First-principles data

Formula, Space group, Case, Method, Remark, γ_surf [J m⁻²], experiment
Bi2Sb2SeTe5, Cm, "(010) surface, 8.6 Å film", r2SCAN, doubtful: it includes the strain energy of another functional's geometry, 0.3, -
wurtzite AlN, P63mc, "(11-20) surface, 7.8 Å film", PBE+D3, doubtful: it includes the strain energy of another functional's geometry, 2.7, -
Fe2P-type Pt₂Ge, -, "(101̄0) surface plane, 11.8 Å thick film", PET-OMAD-S (machine-learned potential), -, 1.5, -
cristobalite-like germanium diselenide, I4̄2d, "(110) surface plane, 8.2 Å thick film", r2SCAN, doubtful: it includes the strain energy of another functional's geometry, 0.5, -
MnP-type chromium phosphide, -, "(001) surface plane, 5.9 Å thick film", r2SCAN, doubtful: it includes the strain energy of another functional's geometry, 2.4, -
Ta, Im-3m, "(110) surface, 9.4 Å film", CHGNet 0.3.0 (machine-learned potential), -, 1.9, "Ta (bcc, Im-3m): mean surface energy 2.8 J/m²"
HfSn2, P6222, "(0001) surface, 7.6 Å film", PBEsol, -, 1.4, -
α-zirconium, P6₃/mmc, "(0001) surface plane, 15.4 Å thick film", SCAN, doubtful: it includes the strain energy of another functional's geometry, 1.8, "Zr (α (hcp), P63/mmc): mean surface energy 1.9 J/m²"
ordered In₀.₅Ga₀.₅P₀.₅Sb₀.₅, R3m, "(112̄0) surface plane, 6.4 Å thick film", PBE+D3, -, 0.7, -
LiCoF₄, P2₁/c, "(010) surface plane, 7.2 Å thick film", PBE+U, not the ground state; doubtful: it includes the strain energy of another functional's geometry, 0.6, -
ordered Hf₀.₅Ti₀.₅O₂, C2/m, "(001) surface plane, 19.6 Å thick film", PET-MAD-S 1.6 (machine-learned potential), -, 0.6, -
ordered Ta₀.₅Nb₀.₅WO₄, Cmmm, "(010) surface plane, 7.0 Å thick film", LDA, -, 1.4, -
VAg₃, Pm3̄m, "(111) surface plane, 7.2 Å thick film", MACE-MPA-0 (machine-learned potential), -, 0.8, -
zinc-blende AlAs, F-43m, "(110) surface, 14.1 Å film", WC, doubtful: it includes the strain energy of another functional's geometry, 0.8, -
chalcopyrite NaPN2, I-42d, "(110) surface, 10.5 Å film", PBEsol, -, 1.5, -
Cs4RbF5, C2/m, "(010) surface, 6.4 Å film", PET-MAD-S 1.6 (machine-learned potential), -, 0.4, -